With DFT-r2SCAN, we obtain for a regular Si-O bond near the interface of HfO2/SiO2 on Si0.75Ge0.25(001) strained to Si (1.7 Å into the amorphous SiO2 from interface 1, the upper (001) face of Si0.75Ge0.25 against SiO2, total charge 0, reaction: among the atoms of Si-O + H2O, a step that breaks Hf-O and O-H and forms O-H and Si-O) (remark: one path at one site in one model; a more direct path may be much lower; an end point may not be fully relaxed; only H's modes are counted, with one too many at the saddle; not checked against measurements) a zero-point energy of the transition state minus that of the reactant state, with hydrogen of -0.074 eV, a ZPE correction to the forward barrier (D) of -0.052 eV, a ΔZPE‡_rev (H) of -0.051 eV, a zero-point energy correction to the reverse barrier for deuterium of -0.036 eV, a reaction ZPE change, products minus reactants, with ¹H of -0.022 eV and a ZPE correction to the reaction energy (D) of -0.016 eV. With DFT-r2SCAN, we obtain for a normal Si–Si bond in the vicinity of the Si(001)-SiO2 interface (model no. 3) (1.6 Å into the Si from interface 1, total charge 0, reaction: Si-Si + H2S → Si-SH + H-Si) (remark: one path at one site in one model; an end point may not be fully relaxed; more than one step, with one saddle converged; the products have a lower arrangement; only H's modes are counted, with one too many at the saddle; not checked against measurements) a zero-point energy of the transition state minus that of the reactant state, with hydrogen of -0.035 eV, a ZPE correction to the forward barrier (D) of -0.025 eV, a ΔZPE‡_rev (H) of -0.018 eV, a zero-point energy correction to the reverse barrier for deuterium of -0.013 eV, a reaction ZPE change, products minus reactants, with ¹H of -0.017 eV and a ZPE correction to the reaction energy (D) of -0.012 eV. With DFT-r2SCAN, we obtain for a Ge dangling bond bonded to two Si atoms and one Ge atom near the interface between SiO2 and fully relaxed Si0.5Ge0.5(001) (0.5 Å into the Si0.5Ge0.5 from interface 2, total charge +1, reaction: Ge-H + H on an anion → bare Ge + H2) (remark: one path at one site in one model; only H's modes are counted; the same calculation in HSE06 missed its lab check) a zero-point energy of the transition state minus that of the reactant state, with hydrogen of -0.112 eV, a ZPE correction to the forward barrier (D) of -0.079 eV, a ΔZPE‡_rev (H) of 0.048 eV, a zero-point energy correction to the reverse barrier for deuterium of 0.034 eV, a reaction ZPE change, products minus reactants, with ¹H of -0.160 eV and a ZPE correction to the reaction energy (D) of -0.113 eV.